First-principles data

[r²SCAN] NpIrAl4Si2 [P4/mmm]: electrons per atom (filled shells, Al 3p) = 2.0, band centre from the Fermi level (filled shells, Al 3p) = -4.31 eV, electrons per atom (filled shells, Si 3p) = 2.9, band centre from the Fermi level (filled shells, Si 3p) = -4.03 eV
[r²SCAN] Ba-Au-Zn compound Ba₂AuZn₃ [Fmmm]: electrons per atom (filled shells, Ba 5p) = 6.0, band centre from the Fermi level (filled shells, Ba 5p) = -14.00 eV, electrons per atom (filled shells, Au 5d) = 9.8, band centre from the Fermi level (filled shells, Au 5d) = -4.65 eV, electrons per atom (filled shells, Zn 3d) = 10, band centre from the Fermi level (filled shells, Zn 3d) = -7.47 eV
[r2SCAN+rVV10] CsAcTiS₄ (cesium actinium titanium sulfide) [P2₁/m]: electrons per atom (filled shells, S 3p) = 4.7, band centre from the valence band top (filled shells, S 3p) = -1.46 eV
[r²SCAN] Ba₂Rh₅As₄ (barium rhodium arsenide) [Fmmm]: electrons per atom (filled shells, Ba 5p) = 6.0, band centre from the Fermi level (filled shells, Ba 5p) = -13.65 eV, electrons per atom (filled shells, Rh 4d) = 8.4, band centre from the Fermi level (filled shells, Rh 4d) = -2.77 eV, electrons per atom (filled shells, As 4s) = 1.6, band centre from the Fermi level (filled shells, As 4s) = -11.98 eV
[r2SCAN+rVV10] Cs6AuH2Br3 [C2/m]: electrons per atom (filled shells, Cs 5p) = 6.0, band centre from the valence band top (filled shells, Cs 5p) = -8.01 eV, electrons per atom (filled shells, Au 5d) = 10, band centre from the valence band top (filled shells, Au 5d) = -1.88 eV, electrons per atom (filled shells, H 1s) = 1.6, band centre from the valence band top (filled shells, H 1s) = -0.07 eV
[r2SCAN+rVV10] AISe [R3m]: electrons per atom (filled shells, Ag 4d) = 9.8, band centre from the Fermi level (filled shells, Ag 4d) = -3.89 eV, electrons per atom (filled shells, In 5s) = 1.1, band centre from the Fermi level (filled shells, In 5s) = -6.81 eV, electrons per atom (filled shells, In 5p) = 1.5, electrons per atom (filled shells, Se 4p) = 4.6
[r²SCAN] Mg-Rh-Ir-Zn compound Mg₂RhIr₂Zn₅ [P4/mbm]: electrons per atom (filled shells, Rh 4d) = 8.8, band centre from the Fermi level (filled shells, Rh 4d) = -2.04 eV, electrons per atom (filled shells, Ir 5d) = 8.7, band centre from the Fermi level (filled shells, Ir 5d) = -2.54 eV, electrons per atom (filled shells, Zn 3d) = 10, band centre from the Fermi level (filled shells, Zn 3d) = -7.43 eV
[r2SCAN+U] SrCa₇Mn₆Ti₂O₂₀ [P1]: electrons per atom (filled shells, Mn 3d) = 5.0, band centre from the Fermi level (filled shells, Mn 3d) = -4.32 eV, electrons per atom (filled shells, Ti 3d) = 2.1, band centre from the Fermi level (filled shells, Ti 3d) = -5.29 eV, electrons per atom (filled shells, O 2p) = 5.2, band centre from the Fermi level (filled shells, O 2p) = -4.22 eV
[r2SCAN+U] CaU₃Ti₈O₂₄ (calcium uranium titanium oxide) [P1̄]: electrons per atom (filled shells, O 2p) = 4.8, band centre from the valence band top (filled shells, O 2p) = -3.95 eV
[r²SCAN] Ce₂N₂H [P3̄m1]: electrons per atom (filled shells, Ce 5d) = 1.6, band centre from the Fermi level (filled shells, Ce 5d) = -3.47 eV, electrons per atom (filled shells, Ce 4f) = 1.0, band centre from the Fermi level (filled shells, Ce 4f) = -1.32 eV, electrons per atom (filled shells, N 2p) = 3.8, band centre from the Fermi level (filled shells, N 2p) = -3.03 eV
[r²SCAN] Na₁₀Be₄Si₄O₁₇ [P4̄3m]: electrons per atom (filled shells, Si 3p) = 0.9, band centre from the valence band top (filled shells, Si 3p) = -3.89 eV, electrons per atom (filled shells, O 2p) = 5.2, band centre from the valence band top (filled shells, O 2p) = -2.37 eV
[r2SCAN+U] NiCoFeO₄ (nickel cobalt iron oxide) [Imma]: electrons per atom (filled shells, Ni 3d) = 8.2, band centre from the valence band top (filled shells, Ni 3d) = -2.69 eV, electrons per atom (filled shells, Co 3d) = 7.1, band centre from the valence band top (filled shells, Co 3d) = -2.85 eV, electrons per atom (filled shells, Fe 3d) = 5.7, band centre from the valence band top (filled shells, Fe 3d) = -5.93 eV
[r²SCAN] NaGdRhH₆ (sodium gadolinium rhodium hydride) [F4̄3m]: electrons per atom (filled shells, Gd 5d) = 1.9, band centre from the Fermi level (filled shells, Gd 5d) = -4.84 eV, electrons per atom (filled shells, Gd 4f) = 7.1, band centre from the Fermi level (filled shells, Gd 4f) = -6.54 eV, electrons per atom (filled shells, Rh 4d) = 8.3, band centre from the Fermi level (filled shells, Rh 4d) = -4.81 eV
[r²SCAN] Na₃Sb(BO₃)(PO₄) [P2₁/m]: electrons per atom (filled shells, Sb 5s) = 1.6, band centre from the valence band top (filled shells, Sb 5s) = -6.19 eV, electrons per atom (filled shells, Sb 5p) = 1.5, band centre from the valence band top (filled shells, Sb 5p) = -4.13 eV, electrons per atom (filled shells, B 2p) = 1.1, band centre from the valence band top (filled shells, B 2p) = -4.37 eV
[r²SCAN] LaCuTa2O7Cl [P4/mmm]: electrons per atom (filled shells, Ta 5d) = 2.3, band centre from the valence band top (filled shells, Ta 5d) = -5.02 eV, electrons per atom (filled shells, O 2p) = 4.9, band centre from the valence band top (filled shells, O 2p) = -3.63 eV, electrons per atom (filled shells, Cl 3p) = 5.6, band centre from the valence band top (filled shells, Cl 3p) = -1.68 eV
[r²SCAN] Rb₆Ti₂O₇ (rubidium titanium oxide) [P2₁/c]: electrons per atom (filled shells, Rb 4p) = 6.0, band centre from the valence band top (filled shells, Rb 4p) = -9.74 eV, electrons per atom (filled shells, Ti 3d) = 2.2, band centre from the valence band top (filled shells, Ti 3d) = -1.80 eV, electrons per atom (filled shells, O 2p) = 5.1, band centre from the valence band top (filled shells, O 2p) = -1.15 eV
[r²SCAN] Na₂YMnSe₄ (sodium yttrium manganese selenide) [P2/m]: electrons per atom (filled shells, Y 4d) = 1.8, electrons per atom (filled shells, Mn 3d) = 5.2, band centre from the Fermi level (filled shells, Mn 3d) = -3.33 eV, electrons per atom (filled shells, Se 4p) = 4.9, band centre from the Fermi level (filled shells, Se 4p) = -2.27 eV
[r²SCAN] Sc-Ru-Ga compound Sc₂Ru₄Ga₃ [C2/m]: electrons per atom (filled shells, Sc 3d) = 1.8, band centre from the Fermi level (filled shells, Sc 3d) = -2.02 eV, electrons per atom (filled shells, Ru 4d) = 7.4, band centre from the Fermi level (filled shells, Ru 4d) = -1.96 eV, electrons per atom (filled shells, Ga 4s) = 1.1, band centre from the Fermi level (filled shells, Ga 4s) = -7.01 eV
[r2SCAN+U] MnTi₅(PO₄)₆ [P1]: electrons per atom (filled shells, O 2p) = 5.0, band centre from the valence band top (filled shells, O 2p) = -5.30 eV
[r2SCAN+rVV10] CsCaIrCl₆ (cesium calcium iridium chloride) [P312]: electrons per atom (filled shells, Cs 5p) = 6.0, band centre from the valence band top (filled shells, Cs 5p) = -7.44 eV, electrons per atom (filled shells, Ir 5d) = 7.4, band centre from the valence band top (filled shells, Ir 5d) = -2.02 eV, electrons per atom (filled shells, Cl 3p) = 5.5, band centre from the valence band top (filled shells, Cl 3p) = -2.90 eV
[r²SCAN] Sc-Mn-Ga compound Sc₂MnGa₅ [I4/mmm]: electrons per atom (filled shells, Ga 4p) = 2.2, band centre from the Fermi level (filled shells, Ga 4p) = -3.55 eV
[r²SCAN] Sr2AgGa [P4/mmm]: electrons per atom (filled shells, Ag 4d) = 9.9, band centre from the Fermi level (filled shells, Ag 4d) = -4.76 eV, electrons per atom (filled shells, Ga 4s) = 1.7, band centre from the Fermi level (filled shells, Ga 4s) = -5.71 eV, electrons per atom (filled shells, Ga 4p) = 2.8, band centre from the Fermi level (filled shells, Ga 4p) = -1.08 eV
[r²SCAN] La3Ru [Pnma]: electrons per atom (filled shells, La 5d) = 2.2, band centre from the Fermi level (filled shells, La 5d) = -1.47 eV, electrons per atom (filled shells, La 4f) = 0.2, band centre from the Fermi level (filled shells, La 4f) = -1.55 eV, electrons per atom (filled shells, Ru 4d) = 7.3, band centre from the Fermi level (filled shells, Ru 4d) = -2.16 eV
[r²SCAN] antiperovskite Ni₃CuN: electrons per atom (filled shells, Ni 3d) = 8.7, band centre from the Fermi level (filled shells, Ni 3d) = -1.95 eV, electrons per atom (filled shells, Cu 3d) = 9.8, band centre from the Fermi level (filled shells, Cu 3d) = -2.27 eV, electrons per atom (filled shells, N 2p) = 4.3, band centre from the Fermi level (filled shells, N 2p) = -7.02 eV